Compound; Symmetry; Case; Theory; Remark; Result
MnFeSn; Pnma, orthorhombic; -; r2SCAN; -; "lattice constant a 5.338 Å; lattice constant b 4.299 Å; lattice constant c 8.412 Å; density 7.895 g/cm³; mean distance to the nearest neighbour 2.684 Å"
LuCuO3; Pbcm, orthorhombic; -; PBEsol; -; formation energy -2.1 eV per atom
Co2NiAg3; P3m1, trigonal; -; r2SCAN; -; "density of states within about 0.2 eV of the Fermi level 0.739 states/eV per atom; spin polarisation near the Fermi level -62.55 %; largest spin moment on one atom 2.021 μB"
Ni7Ag; Fm-3m, cubic; on the lattice of Cu7Ag; PBEsol+DMFT; -; calculated band gap 0.0 eV
Y2GaAl; P4/mmm; -; LDA; -; volume 22 Å³ per atom
Cr3Co; Pm-3n, cubic; -; MEAM (force field); -; "longitudinal speed of sound in a polycrystal 7.231 km/s; transverse speed of sound in a polycrystal 4.432 km/s; elastic Debye temperature 632.2 K"
YFeO3; Imma, orthorhombic; -; HSE06; -; net magnetic moment 1.0 μB per atom
LiGe2P3; Cc; -; LDA; -; mean electron effective mass 0.21 electron masses
Cs2NiIClBr2; Pm, monoclinic; -; PBEsol; doubtful; hole mass (harmonic mean over directions) 4.927 m_e
FeCo5Pd; R3m, rhombohedral; -0.8% uniaxial strain along [11-20]; PET-OMat-S (machine-learned potential); -; "energy relative to the unstrained cell 0.455 meV/atom; uniaxial stress, positive in tension -1.628 GPa"
O1-NiO2; P-3m1; -; LDA; -; volume 9 Å³ per atom
YBa2Au3O6; P4/mmm; -; SCAN; -; density of states within about 0.4 eV of the Fermi level 0.082 states/eV per atom
ScOBr; C2/m, monoclinic; -; HSE06+D3(BJ); -; mean electron effective mass 2.04 electron masses
Bi2Ge3O9; P6_3/m, hexagonal; +1% biaxial strain in the (0001) plane; PBEsol; -; calculated band gap 3.0 eV
Sc3Hf2NbIr6; Cmmm; -; MACE-MPA-0 (machine-learned potential); -; bulk modulus 180 GPa
YSc2GaN4; P1, triclinic; P1 order with 54% unlike pairs; HSE06; -; formation energy -1.5 eV per atom
Li3CrH6; C2/m, monoclinic; -; DD-r2SCANH; -; net magnetic moment 0.3 μB per atom
BaCaPb; P4/nmm, tetragonal; -; HISS; -; elastic Debye temperature 173.6 K
Rb2MgIBr3; Immm; at 4.5 GPa; GW (G0W0@HSE06); -; calculated smallest direct gap 6.822 eV
TaNbV2Cr2; Imm2; -; PET-OMat-S (machine-learned potential); -; formation energy -0.1 eV per atom
PtCo4Al5; P4/m, tetragonal; -; PBEsol; -; "density 7.918 g/cm³; mean distance to the nearest neighbour 2.451 Å; lattice constant a 6.412 Å; lattice constant c 2.886 Å; mean distance from the Co site to its 8 nearest neighbours 2.467 Å"
Co2InGe; Fm-3m, cubic; -; PBEsol; -; lowest optical phonon at the zone centre (negative if imaginary) 159.2 cm⁻¹
CuAl2AsSe2; I-4m2, tetragonal; -; PET-MAD-S 1.6 (machine-learned potential); -; bulk modulus 67 GPa
Cr7Ga; I4/mmm, tetragonal; -; r2SCAN; doubtful; formation energy 0.0 eV per atom
PbCdSSe; Cm, monoclinic; on the lattice of PbHgSSe; HSE06; -; calculated band gap 1.2 eV
ZrPtSe4; P2/m, monoclinic; -; LDA; -; density of states within about 0.2 eV of the Fermi level 0.082 states/eV per atom
Nb3Pd4Si4; Immm, orthorhombic; -; PBEsol; -; density of states within about 0.4 eV of the Fermi level 0.600 states/eV per atom
LaNiGa3; I4mm, tetragonal; -; r2SCAN; -; formation energy -0.7 eV per atom
LuAgMo2O8; P-3m1, trigonal; at 5 GPa; HSE06; -; change in volume -8.182 %
CoPtPdNi5; P4/mmm, tetragonal; +1% uniaxial strain along [110], other dimensions held; EAM (force field); -; "energy relative to the unstrained cell 0.986 meV/atom; uniaxial stress, positive in tension 2.611 GPa"
Sc2VNiO6; P2_1/c, monoclinic; -; N12; doubtful: it includes the strain energy of another functional's geometry; formation energy -2.5 eV per atom
In3Al2PSb4; Cm; +1.5% shear strain between [010] and [001]; r2SCAN; -; "energy relative to the unstrained cell 0.539 meV/atom; shear stress 0.378 GPa"